With PBEsol, we obtain for MgCd4Zn3S8 in P3m1 (+0.8% uniaxial strain along [0001]) a calculated band gap of 1.2 eV.
With OFR2, we obtain for Au8In2SnPbSb4 in Cmmm, No. 65 a density of states within about 0.4 eV of the Fermi level of 0.436 states/eV per atom.
Calculations on LaFCl2 in R3m (at 8 GPa) with r²SCAN+D3(BJ) yield a hole mass (harmonic mean over directions) of 0.873 m_e.
With r2SCAN, we obtain for Cs2RbTaS2Se2 in P2, No. 3 a volume of 38 Å³/atom.
With PBEsol, we obtain for Fe6Ga2N in P4/mmm, No. 123 (+1.6% biaxial strain in the (001) plane) a volume of 11 Å³/atom.
Experiment gives unstrained InS (orthorhombic, Pnnm) an electron mass of 0.4 m_e. Calculations on indium monosulfide (InS) in Pnnm, No. 58 (+0.5% uniaxial strain along [001]) with PBEsol+D3(BJ) yield an electron effective mass of 0.44 m_e.
With SCAN, we obtain for Pb3HgS4 in P-43m, No. 215 a formation energy of -0.3 eV/atom.
Calculations on CaMg2Au2 in I4/mmm with MACE-MPA-0 (machine-learned potential) (remark: without LO-TO splitting) yield a highest zone-center phonon of 273 cm-1.
Calculations on Ir3Cd7 in Im-3m, No. 229 (-1.5% biaxial strain in the (111) plane) with PBEsol yield a density of states within about 0.4 eV of the Fermi level of 0.501 states/eV per atom, an energy relative to the unstrained cell of 2.105 meV/atom and a mean in-plane stress, positive in tension of -1.213 GPa.
Calculations on C5H10N2O5 in C2/c, No. 15 (at 1 GPa) with evGW0@r²SCAN yield a calculated smallest direct gap of 8.584 eV.
With LDA, we obtain for LaCoPb in P4/nmm an elastic constant C44 of -3.08 GPa, a largest spin moment on one atom of 0.705 μB, a magnetocrystalline anisotropy (positive for an easy axis) of -0.164 meV/atom, a magnetocrystalline anisotropy per volume (positive for an easy axis) of -1.130 MJ/m³ and an orbital moment of the most magnetic element of 0.086 μB.
Calculations on In3B2PAs4 in Imm2 with MACE-MPA-0 (machine-learned potential) yield a bulk modulus of 67 GPa.